| Formula | Space group | System | measured | Method | Remark | Result |
|---|---|---|---|---|---|---|
| CuZnO$_{2}$ | - | (110)-oriented slab, about 8 Å thick ({110} on the underlying tetragonal axes) | - | HSE03 | - | calculated direct band gap 0.337 eV |
| TaMoN$_{2}$ | P3m1 | neutral Ta vacancy (site 1 of 2), 32-atom cell | - | GGA-PBE | - | mean outward NN displacement Δr around the defect 0.059 angstrom; maximum host-atom displacement 0.187 angstrom |
| Ca3SSe2 | P-6m2 | (11-20) surface, 6.1 Å film | - | GGA-PBE | - | calculated band gap 1.90 eV |
| TiNbC$_{2}$ | R-3m | - | - | GGA-PBE | - | a 3.120 angstrom; unit-cell parameter c 15.25 angstrom; D$_{calc}$ 6.382 g/cm³; ⟨d$_{NN}$⟩ 2.198 angstrom; shortest nearest-neighbor distance 2.190 angstrom |
| CaHfSi$_{2}$ (0 1 0) | Amm2 | 10.0 Å film | - | rVV10 | doubtful: it includes the strain energy of another functional's geometry | surface formation energy 1.58 J/m² |
| TaNbP2 | Imm2 | neutral P interstitial, 32-atom cell, from the pure elements | - | r2SCAN+SOC | doubtful: it includes the strain energy of another functional's geometry | formation energy E$_{f}$ 3.78 eV |
| Cd2SnO4 | Pbam | (010) surface, 10.0 Å film | - | GGA-PBE | - | E$_{vac}$ − E$_{CBM}$ 5.23 eV |
| HfGeO4 | Cmmm | neutral Ge vacancy, 24-atom cell | - | GGA-PBE | - | net magnetic moment of the simulation cell (spin only) 4 μB; largest local spin magnetic moment μ$_{spin}$ 0.843 μB |
| ThGe$_{2}$ (thorium digermanide) | - | (001)-oriented slab, about 10 Å thick | - | GGA-PBEsol | - | workfunction 3.57 eV |
| TiIrO$_{4}$ (1 0 0) | I-4m2 | 7.7 Å film | - | GGA-PBE | - | surface formation energy 0.58 J/m² |
| BP (boron monophosphide) | - | neutral antisite B on the P sublattice in a sheet, 32-atom cell, P-rich | - | LDA | doubtful: it includes the strain energy of another functional's geometry | formation energy E$_{f}$ 2.24 eV |
| InGaSe2 | Pm | - | - | r2SCAN+D3(BJ) | - | average electron effective mass 0.13 mₑ |
| Cu2GeSe4 | I-42m | (101) surface, 14.3 Å film | - | GGA-PBEsol | - | density of states within about 0.2 eV of the Fermi energy 0.658 states/eV per atom |
| V$_{3}$Ga (vanadium-gallium) | Cmmm | (0 1 0) surface, 4.2 Å film | bulk V3Ga (phase not stated): band gap = 0 eV (a metal, no gap) | RPBE+SOC | - | calculated band gap 0.00 eV |
| W$_{2}$NbS$_{4}$Se$_{2}$ | Cm | Cl-on-S substitution (site 3 of 4), 12.5% Cl | - | GGA-PBE | - | density of states within about 0.4 eV of the Fermi energy 0.185 states/eV per atom |
| WSSe | Cm | 2D form, 1 layer | - | r2SCAN+D3(BJ) | - | average electron effective mass 0.31 mₑ |